Calculated properties

formula  symmetry  case  measured  theory  remark  result
trigonal ordered Sn0.2Si0.8C  P3m1  neutral Si vacancy (VSi) (site 3 of 4), 30-atom cell  -  PBE  -  average nearest-neighbor outward relaxation at the defect site 0.196 Å; maximum atomic displacement in the host lattice 0.324 Å
Au2AgSn  Cmcm  (001) surface, 4.9 Å film  -  r2SCAN  -  electron work function 4.50 eV
LaAgF4  R-3m  neutral La vacancy, 24-atom cell  -  PBE  doubtful: the moment doesn't fit the electron count, so bands are partly filled on this k-mesh  calculated widest DOS gap near the Fermi level EF 3.288 eV; calculated energy separation between the highest filled and lowest empty states 0.000 eV
CuCoTiO4  Imma  neutral O vacancy (next to 2 Co, 1 Cu and 1 Ti), 28-atom cell  -  PBEsol  -  average nearest-neighbor outward relaxation at the defect site -0.020 Å; maximum atomic displacement in the host lattice 0.252 Å
rhombohedral NiPt3As8  R-3  -  -  PBEsol  -  shear sound speed (polycrystalline) 2.927 km s⁻¹; ΘD (elastic) 374.6 K
Ba2YNbO6  Fm-3m  (110) surface, 6.0 Å film  -  PBEsol  doubtful: it includes the strain energy of another functional's geometry  surface energy γ 1.33 J/m2
polar orthorhombic ZrO2  -  (100) slab, 7.9 Å film  -  PBEsol  -  ionization potential 7.35 eV
SrSe  Fm-3m  neutral Se vacancy, 32-atom cell  undoped SrSe (NaCl structure, Fm-3m): band gap = 3.81 eV (2 K, indirect, X-Gamma)  r2SCAN  -  calculated widest DOS gap near the Fermi level EF 2.113 eV; calculated energy separation between the highest filled and lowest empty states 0.424 eV
tetragonal BaZnPF  P4/nmm  neutral Li interstitial (Li_i), 32-atom cell, from the pure elements  -  SCAN  doubtful: it includes the strain energy of another functional's geometry  E_form 0.09 eV
Sb2Se3  -  two-dimensional crystal  -  PBE+D3  -  ionization potential 5.34 eV
gamma-MoC  P-6m2  (11-20) surface, 10.1 Å film  -  PBEsol  -  average nearest-neighbour interatomic distance 2.123 Å; film thickness (nucleus to nucleus) 8.496 Å; minimum atomic pair distance r_min 2.021 Å
Li3FeN2  C2/c  -  -  PBEsol  -  density of states within about 0.4 eV of the Fermi energy 0.367 states/eV per atom; spin polarization around the Fermi energy -34.02 %; largest local spin magnetic moment μ_spin 0.728 μ_B
tetragonal ordered Sn0.5Si0.5O2  I4_1/amd  -  -  rigid-ion Morse (force field)  -  mean atomic volume 10.7 A^3/atom
CdMnTe2  P-3m1  (11-20) surface, 4.1 Å film  -  LDA  -  surface energy γ 0.25 J/m2
Fe2CoAu  Pmmm  (110) surface, 4.3 Å film  -  PBEsol  -  surface energy γ 1.82 J/m2
MgZnTe2  R3m  Al substituting for Zn (site 1 of 2), 1 in 8  -  r2SCAN  -  a 4.476 Å; lattice parameter c 43.58 Å; average distance from the dopant site to its 4 nearest neighbors 2.718 Å; ΔV_atom/V_atom 1.281 %
Mg3CdMn2O6  Cm  -  -  PBEsol  -  mean atomic volume 12.9 A^3/atom
Ti3Pb  -  (0001) film, about 10 Å thick, with Sn for the outermost Pb  -  WC  -  density of states within about 0.2 eV of the Fermi energy 1.312 states/eV per atom; spin polarization around the Fermi energy -2.61 %; largest local spin magnetic moment μ_spin 0.371 μ_B
monoclinic Co2Al5  C2/m  -  Co2Al5 (P63/mmc): density = 4.329 g/cm³ (X-ray)  LDA  -  a 11.65 Å; cell length b 2.667 Å; lattice parameter c 6.222 Å; crystal density 4.551 g/cm^3; average nearest-neighbour interatomic distance 2.451 Å; lattice parameter β (conventional cell) 107.3 deg
cubic B4P3N  P-43m  -  -  PET-MAD-S 1.6 (machine-learned potential)  -  GH 174.5 GPa; Young's modulus (Voigt–Reuss–Hill average) 400.7 GPa; highest Gamma-point phonon wavenumber of the calculated cell 903.7 cm⁻¹; enthalpy of mixing ΔH_mix from the F-43m end members BN and BP 379.3 meV/atom
rhombohedral ordered MnSi0.75Ge0.25  R3  -  -  AM05  -  density of states within about 0.4 eV of the Fermi energy 0.839 states/eV per atom; largest local spin magnetic moment μ_spin 1.009 μ_B
trigonal Nb4WCN4  P3m1  neutral O interstitial (O_i), 40-atom cell, from the pure elements  -  r2SCAN  -  E_form 2.40 eV
orthorhombic ordered W0.5Mo0.5Se0.5Te1.5  Imm2  -  -  PET-OMat-S (machine-learned potential)  doubtful: it includes the strain energy of another functional's geometry  enthalpy of formation -0.26 eV atom⁻¹
CsCl-type CsI  Pm-3m  (110) surface, 13.2 Å film  CsI (Pm-3m): ionisation energy = 6.45 eV (photoelectric threshold)  r2SCAN  -  ionization potential 5.20 eV
InGa5P6  Cm  neutral In-on-P antisite (site 1 of 4), 36-atom cell  -  HSE06+D3(BJ)  doubtful: the moment doesn't fit the electron count, so bands are partly filled on this k-mesh  calculated widest DOS gap near the Fermi level EF 0.450 eV; calculated energy separation between the highest filled and lowest empty states 0.000 eV; total spin moment ms of the cell 1 μ_B; largest local spin magnetic moment μ_spin 0.072 μ_B
rhombohedral BaSrCuO2Br  R3m  (11-20) slab, 6.1 Å film  -  PBE  -  ionization potential 3.06 eV
ZrSn3Se8  P-3m1  sheet, 1 layer  -  PBE+D3(BJ)  -  enthalpy of formation -0.47 eV atom⁻¹
triclinic ordered In0.5Ga0.5P3O9  P1  -  -  PBE  -  enthalpy of formation -2.09 eV atom⁻¹
fcc Ag  -  -  -  PBEsol  -  density of states within about 0.2 eV of the Fermi energy 0.263 states/eV per atom; mean Fermi speed 14.17 10⁵ m/s
siderite (FeCO3)  R-3c  B substituting for C, 25% B  -  PBEsol  -  density of states within about 0.4 eV of the Fermi energy 0.614 states/eV per atom; spin polarization around the Fermi energy -99.07 %; total spin moment ms of the cell 17 μ_B; largest local spin magnetic moment μ_spin 3.798 μ_B
monoclinic ordered Ge0.75Si0.25  C2/m  (100) slab, 19.5 Å film, hydrogen-capped  -  r2SCAN  -  electron affinity (EA) 3.61 eV
tetragonal TiHfCN  P4/mmm  (110) slab, 8.9 Å film  -  r2SCAN  doubtful: it includes the strain energy of another functional's geometry  surface energy γ 1.43 J/m2